Calculated properties

## Ti(CH3CH(CH2)O)(CH3CH(CH3)O)3 adsorbed on Si/Ti-terminated Ti5Si3(0001)
rev-vdW-DF2 results
remark: the program warned about an electronic state
d_min(Ti–Si), adsorbate Ti to surface Si: 2.44 Å
shortest adsorbate-surface Ti-Ti bond length: 3.08 Å
d_min(C–Ti), adsorbate C to surface Ti: 2.39 Å
d_min(H–Ti), adsorbate H to surface Ti: 2.12 Å
d_min(O–Ti), adsorbate O to surface Ti: 1.93 Å
maximum C–C bond distance in the adsorbate: 1.58 Å